First-principles data

compound, space group, method, remark, electron-phonon coupling constant λ, transport electron-phonon coupling constant λ_tr (along a), transport electron-phonon coupling constant λ_tr (along c), logarithmic average phonon energy ω_log [meV]
hexagonal NbRh3 intermetallic, P63/mmc, RPBE, not checked against measurements, 0.288, 0.280, 0.289, 20.0